Calculated properties

Task: estimate the DFT (r2SCAN) result for intermetallic NiRh3Pt2 (space group P4/mmm, No. 123).
Answer: formation energy from the elements -0.05 eV/atom

Q: What does r2SCAN+rVV10 give for Ca2C3 (space group C2/m)?
A: The formation energy from the elements is -0.30 eV/atom.

Task: estimate the r2SCAN+rVV10 result for holmium ruthenium telluride (Ho5Ru2Te2) (space group Cmce, No. 64).
Answer: formation energy from the elements -0.92 eV/atom

Q: What does DFT (r2SCAN) give for In2SiO5 (space group Pnnm, No. 58)?
A: The formation energy from the elements is -2.23 eV/atom.